First-principles data

| Crystal | Space group | Case | Theory | Volume per atom [Å³ per atom] |
|---|---|---|---|---|
| Cu$_3$AsSe$_3$S | R3m | at 2 gigapascals | DFT-PBEsol | 19.7 |
| Eu$_2$FeH$_6$ | Fm$\bar{3}$m | (001) plane strained biaxially by -1% | LC-ωPBE | 10.7 |
| Ta2NbTi3C3 | P3m1 | - | PET-OMat-S (machine-learned potential) | 13.6 |
| Ta$_2$NbN$_3$ | P6$_3$/mmc | - | hybrid DFT (HSE06) | 10.6 |